Computed values

Within r2SCAN+D3(BJ), HfSSe (space group R3m, no. 160) (under uniaxial strain of -2.4% in the [1-100] direction) is found to have a strain energy of 5.674 meV/atom and a uniaxial stress (tension positive) of -3.103 GPa.
B4 zinc oxide ((0001) biaxial strain, ε_∥ = +1.5%, ε_⊥ = 0) was studied in rigid-ion Morse (force field), where its strain energy equals 5.510 meV/atom and its direction-averaged in-plane stress σ_ip (positive for tension) equals 4.880 GPa.